Q: What does HSE06 give for orthorhombic ScAgSnS3 (0 1 0) in Cmcm (6.8 Å thick film)?
A: The calculated Eg is 2.46 eV.

Task: estimate the LDA result for P_Se in cubic ordered Mg0.25Cd0.75Se in P-43m (site fraction 1/16) (remark: doubtful: it includes the strain energy of another functional's geometry).
Answer: substitution energy E_sub 2.25 eV

Q: What does BEEF-vdW give for orthorhombic ordered PbSe0.8Te0.2 (0 1 0) in Immm (9.3 Å thick film)?
A: The conduction band minimum below the vacuum level is 3.92 eV.

Task: estimate the PBEsol result for orthorhombic Cs2HgTe2 in Ibam (remark: doubtful).
Answer: hole effective mass (harmonic mean over directions) 1.135 m_0